LAK on r2SCAN geometries gives a Ga atom (bonded to 4 O; 3.17 Å from the defect) at interstitial H (charge -1; as H on metal; nearest metals In at 1.9 Å, In at 2.3 Å, Ga at 3.2 Å, In at 3.2 Å and In at 3.3 Å) in reduced-density amorphous InGaZnO₄ (ρ = 5.53 g cm⁻³) (remark: such values missed their lab check; a learned potential made the glass; usually not the lowest form at this charge; the sign means little, as η is near 1) a ⁷¹Ga quadrupole coupling constant (C_Q) of -20.5 MHz. HSE06 on r2SCAN geometries gives an O atom (bonded to 3 Ga; 2.90 Å from the defect) at interstitial H (charge +1; as a hydroxyl; nearest metals Ga at 2.3 Å, Zn at 2.4 Å, Ga at 3.3 Å, Zn at 3.3 Å and Zn at 3.4 Å) in amorphous In-Ga-Zn oxide (In:Ga:Zn = 1:3:2) (remark: such values missed their lab check; a learned potential made the glass) a C_Q(¹⁷O) of 5.64 MHz. HSE06+rVV10 on r2SCAN+rVV10 geometries predicts that isolated Ti atom on defective free-standing ML GaS (one V_S, upper face) (remark: the same calculation in r2SCAN+rVV10 missed its lab check) has a penetration transition-state energy vs. free atom of -2.15 eV and a saddle-point energy for permeation through the sheet, relative to an adatom on the pristine sheet of -1.01 eV. PBE0-D3(BJ)//ωB97X-D3(BJ) gives the gas-phase dissociation GaMe2(OEt) → GaMe(OEt) + CH3 (remark: not checked against measurements) a bond cleavage energy at 0 K of 3.08 eV. r2SCAN+rVV10 gives the reaction Si-C + NH3 → Si-NH2 + H-C of one molecule with one Si-C bond in Si₃₆N₂₂C₂₈H₅₄ model of a-SiCN:H at 39 at% H (transition state for one representative 1.85 Å Si–C bond, attacked Si coordinated by 1 N and 3 C, leaving C by 1 H and 3 Si at 104°, 111° and 116° to that bond) (remark: the glass is a bond-switching model) a wavenumber of the imaginary mode with the remaining glass immobilised of 435 1/cm, a distance between the attacked Si and the leaving C of 2.91 Å, a Si–N distance (attacked atom to the molecule's N) of 1.83 Å, a distance between the N of the molecule and the transferred H of 1.11 Å and a leaving C–transferred H separation of 1.57 Å. rev-vdW-DF2 predicts that interstitial Pt inside the layer in free-standing monolayer 1T-PtS2 (remark: the same atoms are lower as another defect; such values missed their lab check) has an ε(+1/0) − E_v of 0.25 eV, an E_c − ε(+1/0) of 1.51 eV, a position of the +1/0 defect transition level relative to E_vac of -6.31 eV, an ε(0/-1) − E_v of 1.75 eV, an E_c − ε(0/-1) of 0.02 eV and a position of the 0/-1 defect transition level relative to E_vac of -4.82 eV. PBE0-D3(BJ)/SMD//B3LYP-D4 gives the cleavage of the Si–C bond in Si(OH)₃-C(SiH₃)₃ (model cluster for SiC or SiCO) by aqueous HF₂⁻ (3 additional explicit waters, etchant concentration 1 mol/L, associative mechanism, alternative to the lowest-energy path located) (remark: this method missed its lab check) an activation free energy at 25 °C (largest rise from the reactants or any earlier minimum) of 82.2 kJ mol⁻¹. PBEsol ΔSCF on HSE06 geometries gives a Si atom (bonded to 1 H at 1.48 Å, 1 O at 1.65 Å and 2 Si at 2.32 Å; 0.7 Å into the Si from the interface) in a stack of HfSiO4 on Si(001) (remark: atoms' shifts narrowly missed their lab check; one small model of the interface; the frozen core made Si's shifts 12% too large in test molecules) a Si 2p core-electron binding energy shift (ΔCEBE), with the average inside the silicon set to zero of 0.73 eV, a ΔE_B(Si 2p, initial state) relative to the Si interior mean of 0.16 eV and a final-state part of the Si 2p CLS (vs. Si interior mean) of 0.57 eV. ωB97X-D3(BJ) gives gaseous GeH2(NMe2)2⁺ (doublet, cation of: bis(dimethylamino)germane) a Ge–H distance (center to ligand) of 1.525 Å, a min. Ge-N distance (centre to ligand) of 1.770 Å, a max. central atom-ligand distance d(Ge-N) of 2.002 Å, an angle subtended at Ge by two H atoms of 119 °, a narrowest H–Ge–N angle of 99 ° and a largest hydrogen–germanium–nitrogen bond angle of 115 °. DFT-r2SCAN predicts that an O atom (bonded to 2 Ga and 2 Zn; to 2 Ga and 1 Zn without the defect; 3.51 Å from the defect) at an O vacancy (charge +2; the missing O was bonded to 1 In and 2 Ga; nearest metals In at 2.2 Å, Ga at 3.0 Å, Ga at 3.0 Å, Zn at 3.1 Å and Ga at 3.4 Å) in amorphous InGaZnO_x (In/Ga/Zn molar ratio 1/1/2) (remark: not checked against measurements; a learned potential made the glass; without the cell's charged background, about 0.2 eV higher per unit of positive charge; with the core hole its sign may differ) has an initial-state O 1s core-level shift (CLS) from the mean O binding energy in the defect-free film of 0.07 eV and an initial-state contribution to the O 1s binding energy shift, referenced to the same atom with no defect present of 0.10 eV. DFT-r2SCAN gives fluorine-doped P6₃mc ZnO with 1.39% substitution on the oxygen sublattice (5.9×10²⁰ dopant atoms/cm³) (neutral dopants arranged periodically, fixed undoped r2SCAN cell, without spin-orbit interaction) (remark: the same calculation in HSE06 missed its lab check) a shift of the absorption onset to higher energy on filling the rigid bands of the undoped host with as many electrons of 0.956 eV, an optical effective mass m*_opt from rigidly filling the undoped host's conduction band with as many electrons of 0.395 m₀ and a ħω_p (unscreened, undoped host in the RBA, equal electron density) of 1.43 eV. scalar-relativistic ωB97M-V predicts that the Ne + Au system (two neutral atoms in free space) (lowest state found, impact parameter b = 0, vs. E_cm) (remark: not checked against measurements) has a distance of closest approach at 1 eV of 2.086 Å, a distance of closest approach at 3 eV of 1.792 Å, a distance of closest approach at 10 eV of 1.499 Å, a distance of closest approach at 30 eV of 1.253 Å, a distance of closest approach at 100 eV of 0.985 Å and a distance of closest approach at 300 eV of 0.750 Å. r2SCAN+rVV10 gives the etch step (*Ge)2Si(OH)2 + H2O(g) → (*Ge)Si(OH)3 + *GeH (H2O breaking the Si-Ge back bond; once the site has reacted with 1 H2O) on H-terminated Si₀.₅Ge₀.₅(100)-(2×1) with one H per dimer atom (1.22 nm² slab cell, reaction at the Si with starting bonds of 1.64 and 1.65 Å to O and 2.38 and 2.39 Å to Ge, of which the 2.38 Å one is cleaved) (remark: one random arrangement of the alloy) a product Si-O bond length (new bond) of 1.64 Å and a product Ge-H bond length (new bond) of 1.54 Å. r2SCAN+rVV10 gives a shorted capacitor of polar (Pca21) Hf0.5Zr0.5O2 (001) between Ti-ended TiN(111) electrodes (8 cation planes thick, ordered alloy, rock-salt TiN strained to fit the film, abrupt single-domain model, polarization counted from cubic fluorite, with 1/2 O added for each outermost cation at its top interface, polarized toward the top interface, planes counted from the interface that the polarization points away from) (remark: not checked against measurements) an out-of-plane polar displacement of cations relative to anions in cation layer 8 of 0.06 Å. r2SCAN + SOC predicts that B2 Li2 Rh3 (Pbam) (after r2SCAN structural relaxation, unit cell with c < a < b) has a mean Fermi velocity v_F of 6.71 ×10⁵ m/s. r2SCAN+rVV10 predicts that Hf(NEtMe)4 adsorbed on hydroxylated monoclinic ZrO2(-111), with 4.5 bridging OH per nm² (molecular adsorption, coverage 0.75 nm⁻²) (remark: at best metastable, as a reacted form is lower in r2SCAN+rVV10; a bond of the surface opens) has a net QTAIM charge of the adsorbate of 0.04 e and a vacuum level shift upon adsorption of -0.14 eV. HSE06 ΔSCF on r2SCAN+rVV10 geometries predicts that a surface Al atom (bonded to 6 O; 0.7 Å below the adsorbate-free surface's top heavy atom) beside reacted SiCl4 (split into Cl3Si (on Al and O) and Cl (on Al)) on bare α-Al2O3(0001) (coverage 0.73 per nm²) (remark: its lab check passed, but had no case like this; its calibration, in a metal, may not carry over; other products may be lower) has an E_B(Al 2p3/2) (adsorbate-free surface E_vac = 0, calibrated to one experimental line) of 78.76 eV. rev-vdW-DF2 predicts that c-[CCCH₂CH₂CCCH₂CH]* + O* → c-[CCCH₂CHCCCHCH₂]* + OH* on Rh(211) has a TS C···H distance (bond cleavage) of 1.50 Å, a length of the forming H-O bond in the transition state of 1.20 Å, a magnitude of the TS imaginary frequency with the slab atoms held fixed of 1578 1/cm, a transition-state net Bader charge of the adsorbate of -1.19 e and a ZPE(TS) − ZPE(reactant state) of -0.19 eV. DFT-HSE06 predicts that the point defect Mn_Zn in zincite (zinc oxide) (charge state +1, S = 2, approximately Cs symmetry) has a combined contribution of all manganese atoms to the net spin magnetisation of 3.74 electrons, a combined contribution of all oxygen atoms to the net spin magnetisation of 0.22 electrons and a combined contribution of all zinc atoms to the net spin magnetisation of 0.04 electrons. DD-PBE0 predicts that H_i defect in amorphous In-Ga-Zn oxide, cation ratio In:Ga:Zn = 10:1:1 (177-atom cell, configuration 4, Fermi energy at the conduction band edge, ½H₂ reference) (remark: a learned potential made the glass; the activation energy is too high, to judge by measurements) has a formation energy of the most stable site plus percolation barrier for migration, charge +1 of 0.17 eV. DFT (LDA) predicts that a 4-layer stack of InSe in AbbA BaaB AbbA BaaB stacking (stacking order: bottom → top, anions: uppercase) (remark: not checked against measurements) has a vdW gap d_vdW between layers 1 and 2 from the bottom (atomic plane to atomic plane) of 2.955 Å, a vdW gap d_vdW between layers 2 and 3 from the bottom (atomic plane to atomic plane) of 2.956 Å and a vdW gap d_vdW between layers 3 and 4 from the bottom (atomic plane to atomic plane) of 2.955 Å. transition-state theory on optB88-vdW//r2SCAN+rVV10 gives tetrakis(dimethylamido)hafnium adsorbed on a full inhibitor layer of HCOOH (bound by HCOOH → CHO2* + ½ H2; 6.7 per nm²), less one molecule per cell, on bare Cu(111) surface (1.48 nm² supercell) (remark: not checked against measurements; the inhibitors move aside, over an unknown barrier; with estimated vibrations) an Arrhenius desorption activation energy of the intact molecule at 250 °C of 1.67 eV, a decadic logarithm of the molecular desorption rate constant in s⁻¹ at 150 °C of 2.4, a decadic logarithm of the molecular desorption rate constant in s⁻¹ at 250 °C of 6.2 and a decadic logarithm of the molecular desorption rate constant in s⁻¹ at 350 °C of 8.8. DFT (LDA) predicts that polar orthorhombic (Pca21) ZrO2 with Sr on 6.25% of the cation sites and compensating vacancies on 3.12% of the O sites, with the dopants filling adjacent cation planes in turn, normal to the polar phase's b axis (stress-free, Zr30Sr2O62 cell) has an average clamped static dielectric constant of 24.6, a static k value along the long a-axis at fixed strain of 21.9, a static dielectric constant along b at fixed strain of 25.1 and an ε_c at fixed strain (static, polar axis) of 26.8. optB88-vdW//r2SCAN+rVV10 gives dicarbonyl(methylcyclopentadienyl)(nitrosyl)molybdenum adsorbed on Si(100)-(2×1), with one H on each dimer atom (1.18 nm² cell) (remark: not checked against measurements) a molecular adsorption energy (negative if bound) of -0.73 eV. r2SCAN+rVV10 gives the reaction Hf-O + HCl → Hf-Cl + H-O of one molecule with one Hf-O bond in HfSiO₄ glass (at one 2 Å bond picked for a low transition state, with the attacked Hf bonded to 6 O, and the leaving O to 1 Si and 1 Hf at an angle of 164° to the bond, in the product) (remark: a learned potential made the glass; other bonds change too; the molecule falls apart with no barrier; the attacked bond doesn't fully break) a distance between the attacked Hf and the leaving O of 2.39 Å, a Hf–Cl distance (attacked atom to the molecule's Cl) of 2.72 Å, a distance between the Cl of the molecule and the transferred H of 3.06 Å and a leaving O–transferred H separation of 0.98 Å. CCSD(T)//ωB97X-D3(BJ) predicts that dissociative electron capture by Ta(OH)₂ in the gas phase giving Ta(OH) + OH⁻ (remark: not checked against measurements; a ground state's spin is unsure; spin-contaminated) has a minimum energy thermochemically required for the reaction at 0 K of 4.04 eV. DD-RSH-CAM predicts that the point defect As_O in B-niobium pentoxide (8f Wyckoff site, 2 Nb neighbours, mean distance 1.94 Å) (remark: this charge state isn't settled) has a minimum As–O interatomic distance in charge state +5 of 1.70 Å, an As off-site displacement, q = +5 of 1.41 Å, a minimum As–O interatomic distance in charge state +3 of 1.78 Å, an As off-site displacement, q = +3 of 1.25 Å, a minimum As–Nb interatomic distance in charge state -1 of 2.23 Å and an As off-site displacement, q = -1 of 0.47 Å. scalar-relativistic Hartree-Fock predicts that the Fe + Hf system (two neutral atoms in free space) (lowest-lying state found, measured from the free-atom dissociation limit) (remark: not checked against measurements) has an interaction energy at a separation of 0.7 Å of 669.1 eV, an interaction energy at a separation of 0.8 Å of 370.8 eV and an interaction energy at a separation of 0.9 Å of 212.4 eV. ωB97M(2)//PBE0-D3(BJ) gives the gas-phase reaction GeCl3(OEt) → GeHCl3 + MeCHO (remark: not checked against measurements) a heat of reaction at 298 K (ΔH, negative if exothermic) of 102.9 kJ mol⁻¹. CCSD(T)//ωB97X-D3(BJ) gives the gas-phase dissociative electron attachment e⁻ + SiH2ClI → SiH2Cl + I⁻ (remark: not checked against measurements) a minimum energy thermochemically required for the reaction at 0 K of 0.18 eV. transition-state theory on ωB97M(2)//PBE0-D3(BJ) gives the gas-phase reaction GaMe2Cl + HF → GaMeFCl + CH4 (remark: not checked against measurements; the barrier from the reactants' complex may be much higher) a log10 of the pseudo-first-order rate coefficient (s⁻¹) at 200 °C under 100 Pa of the co-reactant of -1.6, a log10 of the pseudo-first-order rate coefficient (s⁻¹) at 300 °C under 100 Pa of the co-reactant of -0.8 and a log10 of the pseudo-first-order rate coefficient (s⁻¹) at 400 °C under 100 Pa of the co-reactant of -0.2. ωB97M-V//ωB97X-D3(BJ) gives the gas-phase dissociation Ni(CO)2(py)⁺ → Ni(CO)2⁺ + pyridine (py: pyridine) (remark: not checked against measurements; far from the other functionals; the double hybrid and the other functionals disagree) a reaction energy for dissociation at 0 K of 2.17 eV.